Calculations on L10 CoPt in P4/mmm with r2SCAN yield a lowest q = 0 optical phonon frequency ν_opt (minus sign if imaginary) of 154.5 cm-1.
Calculations on C1 Ga1 Mn1 Zr1 in No. 187 with MACE-MPA-0 (machine-learned potential) yield a lowest q = 0 optical phonon frequency ν_opt (minus sign if imaginary) of 74.12 cm-1.
With PBEsol, we obtain for Mn3 Pb1 in No. 221 (remark: not the ground state) a lowest q = 0 optical phonon frequency ν_opt (minus sign if imaginary) of 126.7 cm-1.
With MACE-MPA-0 (machine-learned potential), we obtain for Co2 Pd8 Pt1 in No. 12 a lowest q = 0 optical phonon frequency ν_opt (minus sign if imaginary) of 88.60 cm-1.
Calculations on Fe1 Mn8 Mo1 Ti10 in No. 139 with MACE-MPA-0 (machine-learned potential) yield a lowest q = 0 optical phonon frequency ν_opt (minus sign if imaginary) of 59.05 cm-1.
Calculations on SnMg4O5 in I4/mmm with MACE-MPA-0 (machine-learned potential) yield a lowest q = 0 optical phonon frequency ν_opt (minus sign if imaginary) of -346.4 cm-1.
Calculations on Y2Cu4Sb5 in I4/mmm with PET-OMAD-S (machine-learned potential) yield a lowest q = 0 optical phonon frequency ν_opt (minus sign if imaginary) of -47.16 cm-1.
With MACE-MPA-0 (machine-learned potential), we obtain for Al1 S3 Sc3 Se3 in No. 146 a lowest q = 0 optical phonon frequency ν_opt (minus sign if imaginary) of 86.17 cm-1.
With rev-vdW-DF2, we obtain for Li1 O2 Sb1 in No. 129 a lowest q = 0 optical phonon frequency ν_opt (minus sign if imaginary) of -260.1 cm-1, a strong optical absorption onset E_onset at 10 μm⁻¹ of 1.005 eV, a reflectivity R(λ = 589 nm) of 22.63 %, a 589 nm refractive index of 2.699, an absorption index k at 589 nm of 0.520 and a 193 nm refractive index of 1.490.
With PET-OMat-S (machine-learned potential), we obtain for Mn1 Pt6 Sc4 Ti1 in No. 164 a lowest q = 0 optical phonon frequency ν_opt (minus sign if imaginary) of 21.86 cm-1.
With SevenNet-l3i5 (machine-learned potential), we obtain for Au2 Cd1 Ga1 in No. 194 a lowest q = 0 optical phonon frequency ν_opt (minus sign if imaginary) of 31.69 cm-1.
With PBEsol, we obtain for Li6Cu2In in Immm a lowest q = 0 optical phonon frequency ν_opt (minus sign if imaginary) of 92.59 cm-1.
With MACE-MPA-0 (machine-learned potential), we obtain for Ag1 Ir4 Pt2 Ru1 in No. 166 a lowest q = 0 optical phonon frequency ν_opt (minus sign if imaginary) of -61.55 cm-1.
Calculations on Fe1 Si3 Zr2 in No. 194 with MACE-MPA-0 (machine-learned potential) yield a lowest q = 0 optical phonon frequency ν_opt (minus sign if imaginary) of 98.81 cm-1.
Calculations on Ag5 In4 in No. 139 with PET-OMAD-S (machine-learned potential) yield a lowest q = 0 optical phonon frequency ν_opt (minus sign if imaginary) of 42.12 cm-1.
Calculations on As4 Mn1 Rh3 in No. 6 with PBEsol yield a lowest q = 0 optical phonon frequency ν_opt (minus sign if imaginary) of 98.73 cm-1.
With PET-MAD-S 1.6 (machine-learned potential), we obtain for Ag3 Y4 Zn1 in No. 123 a lowest q = 0 optical phonon frequency ν_opt (minus sign if imaginary) of 50.68 cm-1.
Calculations on Ag2 In1 La1 O2 Se2 in No. 99 with PBEsol yield a lowest q = 0 optical phonon frequency ν_opt (minus sign if imaginary) of -49.34 cm-1.
With PET-OMat-S (machine-learned potential), we obtain for Ni5CdAs in P4/mmm a lowest q = 0 optical phonon frequency ν_opt (minus sign if imaginary) of 91.85 cm-1.
With PBEsol, we obtain for MgSiO3 in P21/c (+2% biaxial strain in the (100) plane) a lowest q = 0 optical phonon frequency ν_opt (minus sign if imaginary) of 70.25 cm-1.
With PET-OMAD-S (machine-learned potential), we obtain for Ag3 Hg1 in No. 221 a lowest q = 0 optical phonon frequency ν_opt (minus sign if imaginary) of 95.15 cm-1.
Calculations on barium squarate (BaC4O4) in No. 141 with MACE-MPA-0 (machine-learned potential) yield a lowest q = 0 optical phonon frequency ν_opt (minus sign if imaginary) of 51.22 cm-1.
With PET-OMat-S (machine-learned potential), we obtain for RhCo6Pd in P-6m2 a lowest q = 0 optical phonon frequency ν_opt (minus sign if imaginary) of 100.5 cm-1.
With rVV10, we obtain for C5H8N4O4 in No. 9 (under an applied pressure of 4 GPa) a lowest q = 0 optical phonon frequency ν_opt (minus sign if imaginary) of 75.03 cm-1.
Calculations on hexagonal hafnium diboride (+2% uniaxial strain parallel to [0001]) with CHGNet 0.3.0 (machine-learned potential) yield a lowest q = 0 optical phonon frequency ν_opt (minus sign if imaginary) of 222.6 cm-1.
Calculations on Pt1 Rh1 Ru6 in No. 187 with PBEsol yield a lowest q = 0 optical phonon frequency ν_opt (minus sign if imaginary) of 119.7 cm-1.
Calculations on Cd1 Pb4 Te5 in No. 12 with GFN1-xTB (tight binding) yield a lowest q = 0 optical phonon frequency ν_opt (minus sign if imaginary) of 52.58 cm-1.
With HSE06, we obtain for Al6 Co1 Ga2 in No. 189 a lowest q = 0 optical phonon frequency ν_opt (minus sign if imaginary) of 93.58 cm-1.
With MACE-MPA-0 (machine-learned potential), we obtain for Hf1 O6 Sb1 Sr2 in No. 14 a lowest q = 0 optical phonon frequency ν_opt (minus sign if imaginary) of -54.87 cm-1.
Calculations on Ga5Sb3Se3 in Pmm2 with PET-MAD-S 1.6 (machine-learned potential) yield a lowest q = 0 optical phonon frequency ν_opt (minus sign if imaginary) of 38.29 cm-1.
Calculations on Bi2 Ga1 Pb1 in No. 225 with PBEsol yield a lowest q = 0 optical phonon frequency ν_opt (minus sign if imaginary) of 57.60 cm-1.
Calculations on KMgAsO4 in I-4 with SevenNet-0 (machine-learned potential) yield a lowest q = 0 optical phonon frequency ν_opt (minus sign if imaginary) of 83.14 cm-1.